We ran r²SCAN on brannerite-type MgV2O6 and found that its computed band gap is 3.00 eV.
When Al2CS (P-3m1) is calculated with HSE06, the computed band gap is 3.46 eV.
We ran HSE06 on orthorhombic Cs5SnSbP2 (Pnma) and found that its computed band gap is 1.41 eV.
When rhombohedral LaGdAl2O6 (R32) is calculated with HSE06, the computed band gap is 5.87 eV.
When hexagonal In2Se3 (P6_3mc) is calculated with r²SCAN, the computed band gap is 0.64 eV. In the lab, In2Se3 (α) shows a band gap of 1.2 eV.
We ran HSE06 on tetragonal Sr2HgS3 (I4/mmm) and found that its computed band gap is 0.85 eV.
We ran HSE06 on tetragonal CeHfO4 (P-4m2) and found that its computed band gap is 3.83 eV.
We ran HSE06 on Y2CS (R-3m) and found that its computed band gap is 0.43 eV.
When orthorhombic Ca2SiTeO7 (Imma) is calculated with HSE06, the computed band gap is 4.09 eV.
We ran HSE06 on AcN (Fm-3m) and found that its computed band gap is 0.50 eV.
When tetragonal CaHgTi2O6 (I-42m) is calculated with DD-r²SCANH with spin-orbit coupling, the computed band gap is 3.01 eV.
We ran HSE06 on rhombohedral NaY2Hf4C2N5 (R-3m) and found that its computed band gap is 0.92 eV.
When Mg3ZnPo4 (P-43m) is calculated with HSE06, the computed band gap is 1.46 eV.
When Y2Bi12O14(TeO3)4TeSe2 (Fmm2) is calculated with HSE06, the computed band gap is 1.34 eV.
When rhombohedral Ag6Cd3Sb4Se9S3 (R3) is calculated with r²SCANh, the computed band gap is 1.56 eV.
When orthorhombic K2CdGeSe4 (Pca2_1) is calculated with HSE06, the computed band gap is 2.50 eV.